{"formula": "β-Si3N4", "sg": "P63/m", "case": "S on N's site, on the N site with 3 Si neighbours at a mean 1.74 Å, net spin 1 μB at charge -2 and 0 μB at charge -3, in a metastable form at charge -2", "xc": "DFT-HSE06", "remark": "it has rearranged away from the named sites; one charge is never the lowest (negative U)", "charge-state transition level (-2/-3) referenced to the VBM [eV]": 4.13, "charge-state transition level (-2/-3) under the CBM [eV]": 1.64}